Relaxed structures from a DFT study of Si on Hf's site next to Ta on Hf's site in HfZrO4 (Pc); polar orthorhombic phase, Hf and Zr in alternate (001) planes

They can include metastable forms, forms that only their symmetry keeps from distorting, and reference structures, such as a clean host or a free molecule. Many lattices were held, and may come from another functional. Learned potentials proposed many of the starting structures, and made any amorphous part.

A supercell with the defect (14 Hf, 64 O, 1 Si, 1 Ta and 16 Zr atoms, charge -1), relaxed in r2SCAN:
96
Lattice="10.5309 0 -0.0159 -0.0154 5.0511 10.1562 5.2654 -10.1022 -0.008" pbc="T T T"
Hf 8.079 -6.219 -0.009
Hf 13.357 -6.243 -0.006
Hf 5.438 -3.866 0.018
Hf 2.832 -1.179 -0.003
Hf 8.054 -1.187 -0.008
O 6.699 -5.225 1.249
O 11.963 -5.225 1.241
O 9.322 -4.848 1.233
O 6.667 -0.148 1.221
O 4.055 0.217 1.234
O 4.069 -4.888 1.277
O 1.411 -0.214 1.26
O 9.305 0.191 1.273
O 5.934 -7.936 1.801
O 11.221 -7.91 1.794
O 8.59 -7.19 1.842
O 13.846 -7.236 1.821
O 5.964 -2.867 1.847
O 11.215 -2.884 1.811
O 3.374 -2.207 1.751
O 8.592 -2.185 1.78
Zr 5.109 -6.238 2.543
Zr 10.391 -6.208 2.504
Zr 7.736 -3.857 2.537
Zr 13.02 -3.848 2.514
Zr 10.369 -1.169 2.524
Zr 2.458 1.166 2.525
Zr 5.1 -1.111 2.647
Zr 7.7 1.14 2.553
O 6.88 -0.616 3.652
O 3.59 -0.065 3.65
O 6.499 -5.223 3.814
O 11.789 -5.232 3.792
O 3.873 -4.83 3.828
O 9.138 -4.837 3.792
O 1.123 -0.15 3.823
O 9.137 0.226 3.869
O 12.419 -2.849 4.33
O 7.213 -7.912 4.373
O 12.442 -7.894 4.375
O 15.087 -7.213 4.351
O 4.595 -2.189 4.426
O 9.779 -2.161 4.384
O 9.93 -7.103 4.457
O 7.279 -2.935 4.554
Si 5.604 1.651 5.005
Hf 8.082 -6.213 5.075
Hf 13.368 -6.181 5.064
Hf 5.453 -3.878 5.116
Hf 10.711 -3.886 5.055
Hf 2.778 -1.164 5.112
Ta 8.082 -1.173 5.058
Hf 10.695 1.185 5.069
O 6.691 -5.273 6.347
O 11.954 -5.236 6.31
O 9.325 -4.86 6.327
O 14.597 -4.897 6.336
O 6.787 -0.334 6.304
O 11.877 -0.216 6.321
O 9.294 0.149 6.304
O 3.906 0.128 6.402
O 5.96 2.171 6.686
O 11.212 -2.9 6.876
O 3.328 -2.244 6.893
O 8.603 -2.193 6.871
O 0.677 2.141 6.916
O 3.305 2.899 6.904
O 8.588 2.854 6.871
O 5.925 -2.926 6.959
Zr 10.356 -6.253 7.577
Zr 15.64 -6.263 7.618
Zr 7.723 -3.868 7.606
Zr 12.997 -3.884 7.617
Zr 10.365 -1.197 7.603
Zr 5.071 -1.142 7.552
Zr 2.488 1.145 7.593
Zr 7.71 1.138 7.554
O 11.73 -5.254 8.866
O 6.476 -5.24 8.897
O 9.119 -4.867 8.868
O 14.368 -4.881 8.897
O 6.462 -0.172 8.867
O 11.759 -0.201 8.879
O 3.858 0.195 8.934
O 9.106 0.192 8.859
O 12.427 -2.866 9.425
O 4.529 -2.193 9.438
O 9.795 -2.179 9.442
O 7.136 2.201 9.375
O 4.539 2.848 9.39
O 9.788 2.857 9.444
O 7.179 -2.87 9.471
O 1.897 2.195 9.458
Hf 5.418 -3.873 10.144
Hf 10.685 -3.888 10.128
Hf 10.71 1.177 10.129

A supercell with the defect (14 Hf, 64 O, 1 Si, 1 Ta and 16 Zr atoms, charge -1), relaxed in HSE06:
96
Lattice="10.5309 0 -0.0159 -0.0154 5.0511 10.1562 5.2654 -10.1022 -0.008" pbc="T T T"
Hf 5.435 -8.922 -0.005
Hf 8.082 -6.227 0.004
Hf 13.356 -6.249 0.005
Hf 5.435 -3.863 0.024
Hf 2.83 -1.186 0.002
Hf 8.053 -1.196 -0.002
O 11.977 -5.213 1.247
O 9.337 -4.86 1.237
O 6.683 -0.134 1.222
O 4.069 0.201 1.239
O 6.714 -5.213 1.254
O 4.083 -4.899 1.288
O 1.424 -0.202 1.261
O 9.32 0.18 1.28
O 3.381 -2.223 1.738
O 5.951 -7.919 1.787
O 11.232 -7.898 1.788
O 13.862 -7.252 1.805
O 8.606 -7.207 1.832
O 5.973 -2.854 1.833
O 11.226 -2.868 1.796
O 8.6 -2.195 1.775
Zr 10.391 -6.204 2.515
Zr 7.73 -3.854 2.545
Zr 13.017 -3.844 2.527
Zr 10.368 -1.173 2.531
Zr 2.456 1.163 2.534
Zr 5.109 -6.241 2.553
Zr 5.094 -1.124 2.644
Zr 7.703 1.145 2.552
O 3.581 -0.085 3.646
O 6.858 -0.595 3.658
O 6.484 -5.209 3.815
O 11.771 -5.206 3.792
O 3.854 -4.846 3.833
O 9.121 -4.836 3.792
O 1.106 -0.128 3.812
O 9.117 0.217 3.872
O 12.434 -7.87 4.345
O 15.082 -7.224 4.337
O 12.405 -2.831 4.313
O 7.212 -7.902 4.357
O 9.931 -7.08 4.45
O 4.585 -2.209 4.4
O 9.766 -2.158 4.372
O 7.268 -2.917 4.532
Si 5.596 1.662 5.003
Hf 8.085 -6.217 5.085
Hf 13.366 -6.188 5.077
Hf 5.451 -3.876 5.127
Hf 10.706 -3.875 5.065
Hf 2.786 -1.172 5.124
Ta 8.068 -1.167 5.053
Hf 10.692 1.186 5.075
O 11.967 -5.22 6.313
O 9.336 -4.871 6.333
O 14.614 -4.917 6.343
O 6.807 -0.34 6.325
O 11.882 -0.21 6.32
O 9.298 0.139 6.304
O 6.707 -5.26 6.352
O 3.899 0.098 6.434
O 5.98 2.196 6.684
O 8.611 -2.21 6.848
O 5.936 -2.915 6.947
O 11.222 -2.886 6.868
O 3.344 -2.277 6.872
O 0.692 2.152 6.902
O 8.604 2.835 6.859
O 3.317 2.88 6.894
Zr 10.351 -6.258 7.584
Zr 15.64 -6.271 7.625
Zr 7.721 -3.864 7.613
Zr 12.994 -3.886 7.628
Zr 5.067 -1.153 7.572
Zr 10.355 -1.202 7.602
Zr 2.484 1.138 7.6
Zr 7.707 1.136 7.561
O 6.46 -5.229 8.897
O 11.714 -5.245 8.867
O 9.102 -4.88 8.871
O 14.354 -4.896 8.899
O 6.443 -0.158 8.87
O 11.741 -0.192 8.876
O 3.841 0.184 8.948
O 9.089 0.174 8.858
O 12.42 -2.858 9.414
O 4.52 -2.206 9.423
O 9.786 -2.193 9.424
O 1.89 2.202 9.44
O 7.132 2.208 9.366
O 4.533 2.838 9.379
O 9.782 2.844 9.431
O 7.17 -2.859 9.454
Hf 10.685 -3.885 10.137
Hf 10.713 1.18 10.136

A supercell with the defect (14 Hf, 64 O, 1 Si, 1 Ta and 16 Zr atoms, charge -1), relaxed in PBEsol:
96
Lattice="10.5309 0 -0.0159 -0.0154 5.0511 10.1562 5.2654 -10.1022 -0.008" pbc="T T T"
Hf 8.082 -6.22 -0.009
Hf 13.359 -6.242 -0.008
Hf 5.441 -3.867 0.015
Hf 2.83 -1.18 -0.005
Hf 8.06 -1.189 -0.009
O 9.322 -4.85 1.244
O 6.669 -0.154 1.226
O 4.056 0.21 1.238
O 6.699 -5.228 1.257
O 11.961 -5.23 1.25
O 4.067 -4.886 1.283
O 1.412 -0.214 1.267
O 9.308 0.189 1.279
O 5.939 -7.933 1.798
O 11.222 -7.92 1.802
O 8.596 -7.198 1.835
O 13.852 -7.24 1.815
O 5.966 -2.868 1.844
O 11.217 -2.884 1.807
O 3.371 -2.208 1.754
O 8.594 -2.186 1.784
Zr 5.107 -6.237 2.541
Zr 10.387 -6.215 2.512
Zr 7.734 -3.862 2.536
Zr 13.015 -3.853 2.515
Zr 10.368 -1.173 2.527
Zr 7.704 1.138 2.547
Zr 2.459 1.163 2.524
Zr 5.096 -1.12 2.627
O 6.846 -0.576 3.667
O 3.618 -0.039 3.66
O 6.496 -5.22 3.818
O 11.785 -5.234 3.798
O 3.867 -4.835 3.83
O 9.133 -4.837 3.799
O 1.134 -0.155 3.826
O 9.138 0.221 3.868
O 15.086 -7.214 4.343
O 12.418 -2.849 4.324
O 7.211 -7.911 4.364
O 12.443 -7.91 4.369
O 4.586 -2.19 4.408
O 9.778 -2.158 4.381
O 9.927 -7.108 4.453
O 7.27 -2.919 4.531
Si 5.594 1.621 5.039
Hf 8.083 -6.214 5.077
Hf 13.363 -6.191 5.063
Hf 5.451 -3.874 5.111
Hf 10.711 -3.884 5.056
Hf 2.784 -1.16 5.104
Ta 8.078 -1.162 5.054
Hf 10.701 1.187 5.067
O 11.954 -5.233 6.318
O 9.322 -4.855 6.336
O 14.597 -4.896 6.341
O 6.778 -0.308 6.302
O 11.88 -0.213 6.327
O 9.295 0.154 6.309
O 6.691 -5.266 6.354
O 3.911 0.133 6.406
O 5.976 2.19 6.718
O 5.933 -2.913 6.948
O 11.215 -2.896 6.876
O 3.335 -2.247 6.883
O 8.6 -2.189 6.861
O 0.686 2.148 6.91
O 3.312 2.896 6.903
O 8.599 2.852 6.869
Zr 15.638 -6.258 7.614
Zr 10.352 -6.243 7.582
Zr 7.72 -3.865 7.604
Zr 12.996 -3.883 7.613
Zr 10.362 -1.194 7.598
Zr 5.068 -1.139 7.555
Zr 2.484 1.145 7.594
Zr 7.712 1.141 7.559
O 11.732 -5.255 8.871
O 6.476 -5.241 8.901
O 9.116 -4.864 8.873
O 14.368 -4.88 8.898
O 6.464 -0.176 8.871
O 11.759 -0.203 8.881
O 3.86 0.198 8.936
O 9.109 0.191 8.864
O 12.429 -2.869 9.423
O 4.529 -2.192 9.427
O 9.796 -2.179 9.432
O 7.144 2.193 9.383
O 4.542 2.853 9.392
O 9.792 2.858 9.438
O 7.179 -2.872 9.463
O 1.9 2.188 9.453
Hf 5.421 -3.873 10.144
Hf 10.688 -3.888 10.127
Hf 10.711 1.172 10.13

A supercell with the defect (14 Hf, 64 O, 1 Si, 1 Ta and 16 Zr atoms, charge -1), relaxed in RPBE:
96
Lattice="10.5309 0 -0.0159 -0.0154 5.0511 10.1562 5.2654 -10.1022 -0.008" pbc="T T T"
Hf 13.36 -6.24 -0.017
Hf 5.444 -3.866 0.009
O 6.685 -5.239 1.247
O 11.947 -5.242 1.242
O 9.307 -4.839 1.236
O 6.651 -0.168 1.223
O 4.041 0.227 1.23
O 4.053 -4.873 1.27
O 1.399 -0.227 1.259
O 9.291 0.204 1.27
O 5.923 -7.948 1.823
O 11.208 -7.933 1.819
O 13.833 -7.223 1.843
O 11.205 -2.895 1.833
O 3.365 -2.191 1.776
O 8.586 -2.178 1.796
O 8.578 -7.182 1.858
O 5.954 -2.88 1.866
Zr 5.105 -6.234 2.532
Zr 10.384 -6.218 2.505
Zr 7.734 -3.863 2.528
Zr 13.015 -3.851 2.504
Zr 10.363 -1.166 2.517
Zr 7.695 1.141 2.549
Zr 2.46 1.162 2.515
Zr 5.099 -1.106 2.629
O 6.862 -0.599 3.656
O 3.638 -0.009 3.664
O 11.796 -5.252 3.787
O 6.509 -5.236 3.806
O 3.88 -4.819 3.817
O 9.148 -4.833 3.788
O 1.148 -0.175 3.819
O 9.149 0.234 3.855
O 12.443 -2.87 4.348
O 15.103 -7.196 4.365
O 4.605 -2.166 4.434
O 9.795 -2.146 4.398
O 1.958 2.17 4.393
O 7.191 2.168 4.407
O 9.932 -7.126 4.466
O 7.29 -2.94 4.557
Hf 10.714 -3.887 5.047
Si 5.592 1.594 5.032
Hf 8.083 -6.219 5.067
Hf 13.36 -6.19 5.051
Hf 5.45 -3.876 5.102
Hf 2.788 -1.151 5.093
Ta 8.081 -1.167 5.056
Hf 10.704 1.186 5.061
O 6.672 -5.283 6.342
O 11.939 -5.249 6.31
O 14.578 -4.876 6.331
O 9.309 -4.845 6.325
O 6.756 -0.311 6.28
O 11.876 -0.224 6.321
O 9.285 0.165 6.303
O 3.922 0.167 6.374
O 5.949 2.158 6.729
O 11.201 -2.911 6.898
O 3.315 -2.212 6.917
O 8.587 -2.174 6.896
O 11.199 2.131 6.918
O 3.293 2.913 6.927
O 8.579 2.871 6.892
O 5.917 -2.925 6.971
Zr 5.071 -1.128 7.537
Zr 7.71 1.141 7.548
Zr 15.635 -6.256 7.606
Zr 10.354 -6.245 7.568
Zr 7.716 -3.872 7.594
Zr 12.997 -3.884 7.603
Zr 10.365 -1.192 7.595
Zr 2.489 1.144 7.585
O 6.49 -5.257 8.889
O 11.746 -5.269 8.858
O 14.381 -4.863 8.886
O 9.131 -4.849 8.859
O 6.48 -0.191 8.857
O 11.775 -0.218 8.872
O 3.875 0.211 8.915
O 9.123 0.21 8.853
O 12.449 -2.889 9.444
O 7.16 2.178 9.396
O 4.56 2.87 9.406
O 7.199 -2.892 9.484
O 4.551 -2.169 9.452
O 9.817 -2.156 9.458
O 1.92 2.169 9.476
O 9.811 2.879 9.458
Hf 5.42 -3.873 10.136
Hf 10.688 -3.89 10.117
Hf 8.065 -1.165 10.137
Hf 10.71 1.171 10.123
Hf 2.816 3.874 10.143
Hf 8.044 3.868 10.14
